Computed values

We ran AM05 on cubic zirconium carbide and found that its density of states within about 0.4 eV of the Fermi level is 0.156 states/eV per atom. We ran vdW-DF-C09 on Co2PtTiAl4 [Amm2] and found that its density of states within about 0.4 eV of the Fermi level is 0.663 states/eV per atom. When SRO (SrRuO3) [Cmcm] is calculated with PBEsol, the density of states within about 0.4 eV of the Fermi level is 0.646 states/eV per atom. We ran GFN1-xTB (tight binding) on the point defect H_i (q = 0) in NbWS3Se [P3m1] (24-atom host supercell) and found that its density of states within about 0.4 eV of the Fermi level is 0.392 states/eV per atom.